DFT results

ytterbium platinum germanide YbPtGe (space group Pnma) / HSE (remark: doubtful: it includes the strain energy of another functional's geometry) / formation energy: -0.96 eV per atom
Cu2HgGeSe2Te2 (space group C2), In_{Hg}, substituted fraction x = 1/4 / r2SCAN+SOC / density of electronic states g(E) within roughly 0.4 eV on either side of the Fermi level: 0.180 states/eV per atom